At the r²SCAN level, the palladium platinum antimonide Pd$_{3}$Pt$_{4}$Sb in #139 shows a Sb 5p orbital occupancy per atom of 3.0 and an occupied Sb 5p band centre relative to E$_{F}$ of -5.62 eV.

At the r2SCAN+U level, the silver manganese oxide Ag$_{4}$Mn$_{3}$O$_{8}$ in #155 shows an Ag 4d orbital occupancy per atom of 9.8, a VBM-referenced center of mass of the occupied Ag 4d partial DOS of -2.56 eV, a Mn 3d orbital occupancy per atom of 4.8, a VBM-referenced center of mass of the occupied Mn 3d partial DOS of -4.40 eV, an O 2p orbital occupancy per atom of 5.0 and a VBM-referenced center of mass of the occupied O 2p partial DOS of -3.65 eV.

According to r²SCAN, the Ta-Zn compound Ta$_{3}$Zn$_{4}$ in #139 has a Ta 5d orbital occupancy per atom of 4.4, an occupied Ta 5d band centre relative to E$_{F}$ of -2.20 eV, a Zn 3d orbital occupancy per atom of 9.9 and an occupied Zn 3d band centre relative to E$_{F}$ of -7.83 eV.

According to r²SCAN, the sodium silver sulfide Na$_{3}$AgS$_{2}$ in #72 has an Ag 4d orbital occupancy per atom of 9.8, a VBM-referenced center of mass of the occupied Ag 4d partial DOS of -2.93 eV, a S 3p orbital occupancy per atom of 5.3 and a VBM-referenced center of mass of the occupied S 3p partial DOS of -1.13 eV.

According to r2SCAN+rVV10, double perovskite Cs$_{2}$AgAuCl$_{6}$ in #139 has a Cs 5p orbital occupancy per atom of 6.0, a VBM-referenced center of mass of the occupied Cs 5p partial DOS of -7.12 eV, an Ag 4d orbital occupancy per atom of 9.7, a VBM-referenced center of mass of the occupied Ag 4d partial DOS of -3.04 eV, an Au 5d orbital occupancy per atom of 9.1 and a VBM-referenced center of mass of the occupied Au 5d partial DOS of -4.17 eV.

According to r²SCAN, the cesium barium cerium oxide Cs$_{2}$BaCeO$_{4}$ in #10 has a Ce 4f orbital occupancy per atom of 0.9, a VBM-referenced center of mass of the occupied Ce 4f partial DOS of -0.67 eV, an O 2p orbital occupancy per atom of 5.0 and a VBM-referenced center of mass of the occupied O 2p partial DOS of -1.06 eV.

At the r²SCAN level, the Tb-Ni-Ga compound TbNiGa in #62 shows a Ga 4p orbital occupancy per atom of 2.4 and an occupied Ga 4p band centre relative to E$_{F}$ of -2.42 eV.

According to r²SCAN, the Fe-Ni-Zn compound FeNi$_{2}$Zn in #47 has a Fe 3d orbital occupancy per atom of 6.6, an occupied Fe 3d band centre relative to E$_{F}$ of -3.39 eV, a Ni 3d orbital occupancy per atom of 8.9, an occupied Ni 3d band centre relative to E$_{F}$ of -2.26 eV, a Zn 3d orbital occupancy per atom of 10 and an occupied Zn 3d band centre relative to E$_{F}$ of -7.60 eV.

According to r²SCAN, the Ta-Pt-Al compound Ta$_{6}$PtAl in #200 has a Ta 5d orbital occupancy per atom of 4.0, an occupied Ta 5d band centre relative to E$_{F}$ of -2.36 eV, a Pt 5d orbital occupancy per atom of 8.6, an occupied Pt 5d band centre relative to E$_{F}$ of -4.68 eV, an Al 3p orbital occupancy per atom of 2.4 and an occupied Al 3p band centre relative to E$_{F}$ of -3.27 eV.

According to r²SCAN, YCo2AlC in Cmcm has an Y 4d orbital occupancy per atom of 2.1, a Co 3d orbital occupancy per atom of 7.9, an occupied Co 3d band centre relative to E$_{F}$ of -1.93 eV, an Al 3p orbital occupancy per atom of 2.3, an occupied Al 3p band centre relative to E$_{F}$ of -2.71 eV and a C 2p orbital occupancy per atom of 3.2.

According to r²SCAN, MgCdSnO4 in Imma has a Cd 4d orbital occupancy per atom of 9.9, a VBM-referenced center of mass of the occupied Cd 4d partial DOS of -5.98 eV, a Sn 5s orbital occupancy per atom of 0.7, a VBM-referenced center of mass of the occupied Sn 5s partial DOS of -5.92 eV, a Sn 5p orbital occupancy per atom of 0.9 and a VBM-referenced center of mass of the occupied Sn 5p partial DOS of -3.33 eV.

At the r2SCAN+U level, the magnesium nickel platinum oxide MgNiPtO$_{4}$ in #74 shows a Ni 3d orbital occupancy per atom of 8.2, a VBM-referenced center of mass of the occupied Ni 3d partial DOS of -3.04 eV, a Pt 5d orbital occupancy per atom of 7.6, a VBM-referenced center of mass of the occupied Pt 5d partial DOS of -4.36 eV, an O 2p orbital occupancy per atom of 5.1 and a VBM-referenced center of mass of the occupied O 2p partial DOS of -4.27 eV.

At the r²SCAN level, IrGa2Sn in Cmcm shows a Sn 5s orbital occupancy per atom of 1.4, an occupied Sn 5s band centre relative to E$_{F}$ of -7.44 eV, a Sn 5p orbital occupancy per atom of 2.2 and an occupied Sn 5p band centre relative to E$_{F}$ of -4.46 eV.

According to r²SCAN, Sr2AgAl4Ge3 in P-4m2 has an Ag 4d orbital occupancy per atom of 9.8, an occupied Ag 4d band centre relative to E$_{F}$ of -5.78 eV, an Al 3p orbital occupancy per atom of 2.2, an occupied Al 3p band centre relative to E$_{F}$ of -4.08 eV, a Ge 4s orbital occupancy per atom of 1.4 and an occupied Ge 4s band centre relative to E$_{F}$ of -9.26 eV.

At the r2SCAN+rVV10 level, the chromium selenide CrSe$_{3}$ in #14 shows a Cr 3d orbital occupancy per atom of 4.8, a VBM-referenced center of mass of the occupied Cr 3d partial DOS of -1.96 eV, a Se 4p orbital occupancy per atom of 4.3 and a VBM-referenced center of mass of the occupied Se 4p partial DOS of -2.95 eV.

According to r2SCAN+U, MnNb(PO4)2 in P21/m has a Mn 3d orbital occupancy per atom of 5.1, a VBM-referenced center of mass of the occupied Mn 3d partial DOS of -3.84 eV, a Nb 4d orbital occupancy per atom of 2.8, a VBM-referenced center of mass of the occupied Nb 4d partial DOS of -5.12 eV, a P 3p orbital occupancy per atom of 1.0 and a VBM-referenced center of mass of the occupied P 3p partial DOS of -8.08 eV.

At the r²SCAN level, Ni6InTe2 in I4mm shows a Ni 3d orbital occupancy per atom of 8.9, an occupied Ni 3d band centre relative to E$_{F}$ of -1.77 eV, an In 5s orbital occupancy per atom of 1.3, an occupied In 5s band centre relative to E$_{F}$ of -6.82 eV, an In 5p orbital occupancy per atom of 2.6 and an occupied In 5p band centre relative to E$_{F}$ of -3.84 eV.

According to r2SCAN+rVV10, C$_{10}$H$_{14}$ClNO$_{3}$ in #4 has a C 2p orbital occupancy per atom of 2.7, a VBM-referenced center of mass of the occupied C 2p partial DOS of -5.28 eV, a H 1s orbital occupancy per atom of 0.6, a VBM-referenced center of mass of the occupied H 1s partial DOS of -6.29 eV, an O 2p orbital occupancy per atom of 4.5 and a VBM-referenced center of mass of the occupied O 2p partial DOS of -4.81 eV.

At the r2SCAN+rVV10 level, C$_{14}$H$_{9}$Cl$_{2}$NO$_{5}$ in #2 shows a C 2p orbital occupancy per atom of 2.6, a VBM-referenced center of mass of the occupied C 2p partial DOS of -4.93 eV, a H 1s orbital occupancy per atom of 0.7, a VBM-referenced center of mass of the occupied H 1s partial DOS of -5.53 eV, an O 2p orbital occupancy per atom of 4.3 and a VBM-referenced center of mass of the occupied O 2p partial DOS of -3.84 eV.

At the r2SCAN+U level, Bi6FeNb3O18 in P1 shows a Bi 6s orbital occupancy per atom of 1.8, a VBM-referenced center of mass of the occupied Bi 6s partial DOS of -8.02 eV, a Bi 6p orbital occupancy per atom of 1.3, a VBM-referenced center of mass of the occupied Bi 6p partial DOS of -3.49 eV, a Fe 3d orbital occupancy per atom of 5.6 and a VBM-referenced center of mass of the occupied Fe 3d partial DOS of -5.51 eV.

At the r²SCAN level, the Sc-Au compound Sc$_{3}$Au in #62 shows a Sc 3d orbital occupancy per atom of 1.9, an occupied Sc 3d band centre relative to E$_{F}$ of -1.31 eV, an Au 5d orbital occupancy per atom of 9.5 and an occupied Au 5d band centre relative to E$_{F}$ of -5.24 eV.

According to r2SCAN+rVV10, Tl$_{2}$HfBr$_{2}$Cl$_{4}$ in #12 has a Cl 3p orbital occupancy per atom of 5.4 and a VBM-referenced center of mass of the occupied Cl 3p partial DOS of -1.85 eV.

At the r2SCAN+rVV10 level, beta-In(IO$_{3}$)$_{3}$ shows an O 2p orbital occupancy per atom of 4.9 and a VBM-referenced center of mass of the occupied O 2p partial DOS of -2.07 eV.

According to r²SCAN, La2CuSn3 in Fmmm has a La 5d orbital occupancy per atom of 2.2, an occupied La 5d band centre relative to E$_{F}$ of -1.99 eV, a La 4f orbital occupancy per atom of 0.1, an occupied La 4f band centre relative to E$_{F}$ of -1.68 eV, a Cu 3d orbital occupancy per atom of 9.7 and an occupied Cu 3d band centre relative to E$_{F}$ of -3.34 eV.